Computed values

Compound, Symmetry, Case, Functional, Result
ZrMoC, I4₁md, -, optB88-vdW, energy of formation -0.37 eV per atom
CaGaGeH, P3m1, -, PBEsol, bulk modulus 56 GPa
B2 RuSi, -, -0.75% uniaxial strain along [110], PBE, volume 12.6 Å³ per atom
antiperovskite La3AlN, Pm-3m, -, PBEsol, "Drude plasma energy (mean over directions) 3.783 eV; resistivity times mean free path, ρλ (mean over directions) 17.80 10⁻¹⁶ Ω m²; Poisson's ratio (Hill average) 0.239; longitudinal speed of sound in a polycrystal 4.691 km/s; transverse speed of sound in a polycrystal 2.746 km/s; elastic Debye temperature 308.3 K"